DFT results

crystal	symmetry	system	method	remark	result
Ca3Ga8	Immm, No. 71	ε_biax = +2% in the (001) plane, all other strains zero	GGA-PBEsol	-	D(E) averaged from about 0.4 eV below to about 0.4 eV above E_F 0.362 states/eV per atom; strain-induced change in total energy 6.464 meV atom⁻¹; ⟨σ_∥⟩ (tension positive) 2.229 GPa
C14 Laves phase Be2Cr	-	ε_biax = -2.4% in the (10-10) plane, all other strains zero	GGA-PBE	doubtful	D(E) averaged from about 0.4 eV below to about 0.4 eV above E_F 0.362 states/eV per atom; strain-induced change in total energy 17.02 meV atom⁻¹; ⟨σ_∥⟩ (tension positive) -12.85 GPa
Co2PtNiGe8	C2/m, No. 12	-	GGA-PBEsol	-	D(E) averaged from about 0.4 eV below to about 0.4 eV above E_F 0.332 states/eV per atom
Si5NbC3N3	P3m1, No. 156	-	GGA-PBE	-	D(E) averaged from about 0.4 eV below to about 0.4 eV above E_F 0.141 states/eV per atom
AuSbAsCl	P3m1, No. 156	-	r2SCAN+rVV10	-	D(E) averaged from about 0.4 eV below to about 0.4 eV above E_F 0.401 states/eV per atom
Pt3NbS4Se4	P3m1, No. 156	-	LDA (VWN)	-	D(E) averaged from about 0.4 eV below to about 0.4 eV above E_F 0.593 states/eV per atom
HfNb7N8	P2/m, No. 10	-	WC	-	D(E) averaged from about 0.4 eV below to about 0.4 eV above E_F 0.408 states/eV per atom
Ge3Ta5C5Sn3	P3m1, No. 156	-	DFT-LDA	-	D(E) averaged from about 0.4 eV below to about 0.4 eV above E_F 0.546 states/eV per atom
Mn2FeNi9	Cmmm	+1% biaxial strain in the (001) plane	GGA-PBEsol	-	D(E) averaged from about 0.4 eV below to about 0.4 eV above E_F 0.865 states/eV per atom; spin polarization near the Fermi level -11.63 %; largest atomic spin magnetic moment 3.120 Bohr magnetons; strain-induced change in total energy 1.527 meV atom⁻¹; ⟨σ_∥⟩ (tension positive) 2.388 GPa
GaB12C2	R-3m	+1.2% uniaxial strain along [0001]	GGA-PBEsol	doubtful: the average over energy may be far from the value at the Fermi level itself, and can even change the other way	D(E) averaged from about 0.4 eV below to about 0.4 eV above E_F 0.127 states/eV per atom
Ti3W3Al2C4	P-3m1, No. 164	-	LAK	-	D(E) averaged from about 0.4 eV below to about 0.4 eV above E_F 0.311 states/eV per atom
MoReS3Se	Pmm2, No. 25	ε_biax = -2.4% in the (010) plane, all other strains zero	rev-vdW-DF2	-	D(E) averaged from about 0.4 eV below to about 0.4 eV above E_F 0.384 states/eV per atom; strain-induced change in total energy 13.93 meV atom⁻¹; ⟨σ_∥⟩ (tension positive) -5.360 GPa